Fe₁₃Co₃ (P4/mmm), (001)-plane biaxial strain: -1.5%; SevenNet-0 (machine-learned potential); energy relative to the unstrained cell: 1.250 meV/atom; mean in-plane stress, positive in tension: -1.011 GPa
ZrSnSe₄ (P3̄m1), (0001)-plane biaxial strain: -2%; PBE0; theoretical smallest direct gap: 2.265 eV
Ag₄CuAl₅ (P6̄m2), -1.5% uniaxial deformation along [0001]; EAM (force field) (remark: doubtful: it relaxed to a cell whose proportions differ from the given one's by over 8%); energy relative to the unstrained cell: 1.366 meV/atom; uniaxial stress, positive in tension: -1.809 GPa
MoSi₃C₄ (P3m1); DFT (PBEsol) (remark: without LO-TO splitting); highest zone-center phonon frequency: 819 cm⁻¹